Calculated properties

According to DFT (r2SCAN), Mg6CuSi (magnesium copper silicide) (Amm2, #38) has a Mg–Cu nearest-neighbor distance of 2.74 Å and a Mg–Si nearest-neighbor distance of 2.75 Å.